First-principles data

compound & case & functional & remark & log10(k/s⁻¹) from the adsorbed state at 100 °C & log10(k/s⁻¹) from the adsorbed state at 200 °C & log10(k/s⁻¹) from the adsorbed state at 300 °C & log10(k/s⁻¹) from the adsorbed state at 400 °C \\
\hline
low-cristobalite SiO$_2$(101) carrying 4.9 single (Q³) SiOH groups per 100 Å² & reaction Si-O-H* + SiH(NMe2)3 → Si-O-SiH(NMe2)2* + HNMe2 (next cycle's ligand exchange; following O-H* + SiCl4 → O-SiCl3* + HCl and then O-SiCl3* + H2O → O-SiCl2(OH)* + HCl and then O-SiCl2(OH)* + H2O → O-SiCl(OH)2* + HCl and then O-SiCl(OH)2* + H2O → O-Si(OH)3* + HCl; the grafted Si is bonded to one O of the surface), simulation cell of area 1.63 nm² & transition-state theory on HSE06-D3(BJ)//r2SCAN+rVV10 & r2SCAN+rVV10 missed its lab check on barriers & 2.4 & 4.7 & 6.1 & 7.1 \\